α-cristobalite SiO<sub>2</sub>(101) surface with 4.9 single silanol groups per nm², band of the rock of CH3 bonded to Si (the highest in wavenumber of 3 such; 3 modes per cell) at the reacting site before the step O-SiMe3* + GaMe3 → O-GaMe2* + SiMe4 (earlier: SiMe3(NMe2) binds at O-H and loses NMe2 as HNMe2), cell covering 1.6 square nanometres; rev-vdW-DF2 (remark: such values missed their lab check in r2SCAN+rVV10); harmonic vibrational frequency (intensity-weighted average): 839 cm^-1
hexagonal gallium(III) nitride, magnesium–beryllium complex (Mg<sub>Ga</sub>–Be<sub>i</sub>), charge +1, Cs symmetry, local vibrational mode: the 5th highest of 8, in a phonon gap; r2SCAN (remark: its lab check passed, but had no case like this); harmonic vibrational wavenumber: 476 cm^-1; harmonic frequency ω with nitrogen-15 substituted for one nitrogen-14 atom at a distance of 1.71 Å from the defect's beryllium: 469 cm^-1
bare Ru(0001), band of the Ru-O stretch of O bonded to Mo and Ru (mixed with the Mo-Cl stretch of Cl bonded to Mo; one mode per cell) at the reacting site after the step MoO2Cl2 → MoOCl2* + O*, 1.0 nm² cell; rev-vdW-DF2 (remark: such values missed their lab check in r2SCAN+rVV10; the product may have lower forms); ω<sub>harm</sub>: 358 cm^-1
hydroxylated m-HfO<sub>2</sub>(-111) with 2.3 terminal and 2.3 bridging OH groups per nm², band of the symmetric Ga-C stretch of CH2 bonded to C and Ga (2 modes per cell) at the reacting site after the step O-H* + GaEt3 → O-GaEt2* + C2H6, cell covering 1.3 square nanometres; rev-vdW-DF2 (remark: such values missed their lab check in r2SCAN+rVV10; the product may have lower forms; less sure, as it couples to atoms that were held); harmonic vibrational frequency (intensity-weighted average): 486 cm^-1